Calculated properties

* Si27Se73 glass (at.%): r²SCAN+rVV10 (remark: a learned potential made the glass; this method failed its lab check; its conductivities tend to be low) Allen-Feldman thermal conductivity at 600 K 0.142 W m-1 K-1